## cuprite (cuprous oxide), substitutional As impurity at the O site (As_O)
hybrid DFT (HSE06) results
remark: not checked against measurements
E_ZPL (electron capture, initial charge 0): 1.47 eV
lattice reorganization energy λ (e⁻ capture, initial q = 0): 0.68 eV
mean phonon energy ħω for electron capture at q = 0: 14 meV
configuration-coordinate crossing-point barrier for electron capture by the 0 charge state: 0.23 eV
peak emission energy E_em for electron capture at charge 0 (if radiative): 0.79 eV
emission FWHM at 300 K for electron capture in charge state 0: 0.45 eV

## ceria (CeO2) (space group Fm-3m), As on Ce's site
hybrid DFT (HSE06) results
remark: this method missed its lab check on levels
E_ZPL (hole capture, initial charge 0): 2.96 eV
relaxation energy for hole capture in charge state 0: 0.85 eV
average phonon energy ⟨ħω⟩ for hole trapping at a defect of charge 0: 64 meV
Huang–Rhys factor S (lower bound, hole capture, q = 0): 13.4
classical activation barrier to radiationless hole capture at a centre of charge 0: 1.30 eV
emission maximum assuming radiative hole capture by a center of charge 0: 2.11 eV

## zinc-blende aluminum arsenide (space group F-43m, no. 216), substitutional Zr impurity at the Al site (Zr_Al)
hybrid DFT (HSE06) results
remark: this method missed its lab check on levels
E_ZPL (hole capture, initial charge 0): 1.52 eV
relaxation energy for hole capture in charge state 0: 0.13 eV
average phonon energy ⟨ħω⟩ for hole trapping at a defect of charge 0: 43 meV
Huang–Rhys factor S (lower bound, hole capture, q = 0): 3.0
classical activation barrier to radiationless hole capture at a centre of charge 0: 3.77 eV
emission maximum assuming radiative hole capture by a center of charge 0: 1.39 eV

## 2H-molybdenum disulfide, substitutional As impurity at the Mo site (As_Mo)
DD-RSH-CAM results
remark: this method missed its lab check on levels
E_ZPL (electron capture, initial charge 0): 1.14 eV
lattice reorganization energy λ (e⁻ capture, initial q = 0): 0.02 eV
peak emission energy E_em for electron capture at charge 0 (if radiative): 1.12 eV
emission FWHM at 300 K for electron capture in charge state 0: 0.07 eV

## baddeleyite-type hafnium oxide, interstitial Pd (Pd_i)
hybrid DFT (HSE06) results
remark: a lower state may be missing; a charge may not be stable; this method missed its lab check on levels
E_ZPL (hole capture, initial charge +1): 2.94 eV
relaxation energy for hole capture in charge state +1: 1.45 eV
average phonon energy ⟨ħω⟩ for hole trapping at a defect of charge +1: 57 meV
Huang–Rhys factor S (lower bound, hole capture, q = +1): 25.5
classical activation barrier to radiationless hole capture at a centre of charge +1: 0.38 eV
emission maximum assuming radiative hole capture by a center of charge +1: 1.49 eV

## ordered InAs0.25P0.75 (space group P-43m, no. 215), substitutional F impurity at the P site (F_P), chemically ordered alloy
r2SCAN+rVV10 with HSE06 band edges results
E_ZPL (hole capture, initial charge +1): 0.69 eV
relaxation energy for hole capture in charge state +1: 0.84 eV
average phonon energy ⟨ħω⟩ for hole trapping at a defect of charge +1: 13 meV
Huang–Rhys factor S (lower bound, hole capture, q = +1): 63.1
classical activation barrier to radiationless hole capture at a centre of charge +1: 0.01 eV

## YAl3N4 (space group Cm), La on Y's site, an ordered alloy
r2SCAN with HSE06 band edges + a polaron self-interaction correction results
E_ZPL (electron capture, initial charge +1): 3.08 eV
lattice reorganization energy λ (e⁻ capture, initial q = +1): 0.66 eV
mean phonon energy ħω for electron capture at q = +1: 66 meV
lower limit of the Huang-Rhys parameter for electron capture at q = +1: 10.1
configuration-coordinate crossing-point barrier for electron capture by the +1 charge state: 2.20 eV
emission FWHM at 300 K for electron capture in charge state +1: 0.53 eV

## zircon-type hafnium silicate, substitutional Al impurity at the Si site (Al_Si)
DD-RSH-CAM results
remark: a lower state may be missing; this method missed its lab check on levels
E_ZPL (electron capture, initial charge 0): 6.90 eV
lattice reorganization energy λ (e⁻ capture, initial q = 0): 1.57 eV
mean phonon energy ħω for electron capture at q = 0: 60 meV
lower limit of the Huang-Rhys parameter for electron capture at q = 0: 25.9
configuration-coordinate crossing-point barrier for electron capture by the 0 charge state: 4.53 eV
peak emission energy E_em for electron capture at charge 0 (if radiative): 5.33 eV

## alpha-Al2O3 (space group R-3c), Ba on Al's site
DD-RSH-CAM results
remark: a lower state may be missing; this method missed its lab check on levels
E_ZPL (electron capture, initial charge 0): 7.07 eV
lattice reorganization energy λ (e⁻ capture, initial q = 0): 1.41 eV
mean phonon energy ħω for electron capture at q = 0: 90 meV
lower limit of the Huang-Rhys parameter for electron capture at q = 0: 15.7
configuration-coordinate crossing-point barrier for electron capture by the 0 charge state: 5.65 eV
peak emission energy E_em for electron capture at charge 0 (if radiative): 5.65 eV

## ordered Hf0.5Zr0.5O2 (space group P2_1, no. 4), substitutional Cu impurity at the Zr site (Cu_Zr), chemically ordered alloy
hybrid DFT (HSE06) results
remark: this method missed its lab check on levels
E_ZPL (hole capture, initial charge -3): 4.02 eV
relaxation energy for hole capture in charge state -3: 1.68 eV
average phonon energy ⟨ħω⟩ for hole trapping at a defect of charge -3: 48 meV
Huang–Rhys factor S (lower bound, hole capture, q = -3): 34.7
classical activation barrier to radiationless hole capture at a centre of charge -3: 0.81 eV
emission maximum assuming radiative hole capture by a center of charge -3: 2.34 eV

## ordered Ge0.25Si0.75 (space group P-4m2, no. 115), substitutional Ba impurity at the Ge site (Ba_Ge), chemically ordered alloy
DD-RSH-CAM results
remark: this method missed its lab check on levels
E_ZPL (hole capture, initial charge -1): 0.53 eV
relaxation energy for hole capture in charge state -1: 0.08 eV
average phonon energy ⟨ħω⟩ for hole trapping at a defect of charge -1: 29 meV
Huang–Rhys factor S (lower bound, hole capture, q = -1): 2.8
classical activation barrier to radiationless hole capture at a centre of charge -1: 0.62 eV
emission maximum assuming radiative hole capture by a center of charge -1: 0.45 eV

## ZrO2 (zirconia) (space group P4_2/nmc, no. 137), substitutional Ag impurity at the Zr site (Ag_Zr)
hybrid DFT (HSE06) results
E_ZPL (electron capture, initial charge -2): 3.33 eV
lattice reorganization energy λ (e⁻ capture, initial q = -2): 1.25 eV
mean phonon energy ħω for electron capture at q = -2: 55 meV
lower limit of the Huang-Rhys parameter for electron capture at q = -2: 22.7
configuration-coordinate crossing-point barrier for electron capture by the -2 charge state: 0.86 eV
peak emission energy E_em for electron capture at charge -2 (if radiative): 2.08 eV

## cubic Y2O3 (space group Ia-3), Pt on Y's site, on the 24d site with 6 O neighbours at a mean 2.28 Å
DD-RSH-CAM results
E_ZPL (electron capture, initial charge 0): 3.57 eV
lattice reorganization energy λ (e⁻ capture, initial q = 0): 1.59 eV
mean phonon energy ħω for electron capture at q = 0: 51 meV
configuration-coordinate crossing-point barrier for electron capture by the 0 charge state: 0.61 eV
peak emission energy E_em for electron capture at charge 0 (if radiative): 1.98 eV
emission FWHM at 300 K for electron capture in charge state 0: 0.77 eV

## beta-silicon nitride, substitutional Sc impurity at the Si site (Sc_Si)
r2SCAN with HSE06 band edges + a polaron self-interaction correction results
remark: this method missed its lab check on levels
E_ZPL (electron capture, initial charge 0): 4.82 eV
lattice reorganization energy λ (e⁻ capture, initial q = 0): 0.75 eV
mean phonon energy ħω for electron capture at q = 0: 88 meV
lower limit of the Huang-Rhys parameter for electron capture at q = 0: 8.5
configuration-coordinate crossing-point barrier for electron capture by the 0 charge state: 5.53 eV
emission FWHM at 300 K for electron capture in charge state 0: 0.63 eV

## cubic indium phosphide (space group F-43m, no. 216), substitutional Pt impurity at the In site (Pt_In)
DD-RSH-CAM results
E_ZPL (hole capture, initial charge -1): 0.84 eV
relaxation energy for hole capture in charge state -1: 0.18 eV
average phonon energy ⟨ħω⟩ for hole trapping at a defect of charge -1: 22 meV
Huang–Rhys factor S (lower bound, hole capture, q = -1): 8.3
classical activation barrier to radiationless hole capture at a centre of charge -1: 0.59 eV
emission maximum assuming radiative hole capture by a center of charge -1: 0.66 eV

## 2H-WSe2 (space group P63/mmc), Li on W's site
hybrid DFT (HSE06) results
remark: a lower state may be missing
E_ZPL (hole capture, initial charge -2): 0.95 eV
relaxation energy for hole capture in charge state -2: 0.10 eV
average phonon energy ⟨ħω⟩ for hole trapping at a defect of charge -2: 18 meV
Huang–Rhys factor S (lower bound, hole capture, q = -2): 5.7
classical activation barrier to radiationless hole capture at a centre of charge -2: 1.80 eV
emission maximum assuming radiative hole capture by a center of charge -2: 0.85 eV

## 2H-WS2 (space group P63/mmc), Ge on W's site
DD-RSH-CAM results
E_ZPL (hole capture, initial charge -2): 0.92 eV
relaxation energy for hole capture in charge state -2: 0.04 eV
emission maximum assuming radiative hole capture by a center of charge -2: 0.88 eV
emission FWHM at 300 K for hole capture in charge state -2: 0.11 eV

## ferroelectric lithium tantalate (space group R3c, no. 161), substitutional Si impurity at the O site (Si_O)
r2SCAN with HSE06 band edges results
remark: an unsure finite-size correction
E_ZPL (hole capture, initial charge +4): 3.52 eV
relaxation energy for hole capture in charge state +4: 1.34 eV
average phonon energy ⟨ħω⟩ for hole trapping at a defect of charge +4: 67 meV
Huang–Rhys factor S (lower bound, hole capture, q = +4): 19.9
classical activation barrier to radiationless hole capture at a centre of charge +4: 0.90 eV
emission FWHM at 300 K for hole capture in charge state +4: 0.76 eV

## body-centered tetragonal niobium dioxide (space group I4_1/a, no. 88), substitutional Br impurity at the O site (Br_O), 16f position, CN = 3 (Nb), average neighbour distance 2.04 Å
DD-RSH-CAM results
remark: a lower state may be missing; this method missed its lab check on levels
E_ZPL (hole capture, initial charge 0): 1.04 eV
relaxation energy for hole capture in charge state 0: 0.42 eV
average phonon energy ⟨ħω⟩ for hole trapping at a defect of charge 0: 70 meV
Huang–Rhys factor S (lower bound, hole capture, q = 0): 6.0
classical activation barrier to radiationless hole capture at a centre of charge 0: 0.23 eV
emission maximum assuming radiative hole capture by a center of charge 0: 0.62 eV

## 2H-molybdenum ditelluride (space group P6_3/mmc, no. 194), substitutional As impurity at the Mo site (As_Mo)
r2SCAN+rVV10 with HSE06 band edges results
remark: this method missed its lab check on levels
E_ZPL (hole capture, initial charge -1): 0.67 eV
relaxation energy for hole capture in charge state -1: 0.05 eV
emission FWHM at 300 K for hole capture in charge state -1: 0.12 eV

## zinc-blende ZnTe, substitutional Zr impurity at the Zn site (Zr_Zn)
hybrid DFT (HSE06) results
E_ZPL (hole capture, initial charge 0): 1.37 eV
relaxation energy for hole capture in charge state 0: 0.31 eV
emission maximum assuming radiative hole capture by a center of charge 0: 1.06 eV
emission FWHM at 300 K for hole capture in charge state 0: 0.30 eV

## rutile tin dioxide (space group P4_2/mnm, no. 136), substitutional Ge impurity at the Sn site (Ge_Sn)
DD-RSH-CAM results
E_ZPL (electron capture, initial charge +1): 2.75 eV
lattice reorganization energy λ (e⁻ capture, initial q = +1): 1.42 eV
mean phonon energy ħω for electron capture at q = +1: 51 meV
lower limit of the Huang-Rhys parameter for electron capture at q = +1: 28.1
configuration-coordinate crossing-point barrier for electron capture by the +1 charge state: 0.31 eV
peak emission energy E_em for electron capture at charge +1 (if radiative): 1.33 eV

## 4H-silicon carbide, substitutional Mn impurity at the Si site (Mn_Si), substitutional site 2a, coordination number 4 with C ligands, mean bond length at the site 1.88 Å
DD-RSH-CAM results
remark: this method missed its lab check on levels
E_ZPL (electron capture, initial charge 0): 1.93 eV
lattice reorganization energy λ (e⁻ capture, initial q = 0): 0.28 eV
mean phonon energy ħω for electron capture at q = 0: 87 meV
lower limit of the Huang-Rhys parameter for electron capture at q = 0: 3.3
configuration-coordinate crossing-point barrier for electron capture by the 0 charge state: 2.39 eV
peak emission energy E_em for electron capture at charge 0 (if radiative): 1.64 eV

## h-boron nitride, interstitial Co (Co_i)
DD-RSH-CAM results
remark: a lower state may be missing; this method missed its lab check on levels
E_ZPL (electron capture, initial charge +2): 4.85 eV
lattice reorganization energy λ (e⁻ capture, initial q = +2): 0.43 eV
mean phonon energy ħω for electron capture at q = +2: 131 meV
lower limit of the Huang-Rhys parameter for electron capture at q = +2: 3.3
configuration-coordinate crossing-point barrier for electron capture by the +2 charge state: 11.48 eV
peak emission energy E_em for electron capture at charge +2 (if radiative): 4.43 eV